Within DFT (r2SCAN), a Ge_In center in InNb6Ta in #200 (sublattice concentration 1/4) is found to have an electronic density of states near the Fermi level (within about 0.4 eV) of 0.870 states/eV per atom.

Within OFR2, HfScZr6 in #187 is found to have an electronic density of states near the Fermi level (within about 0.4 eV) of 0.957 states/eV per atom.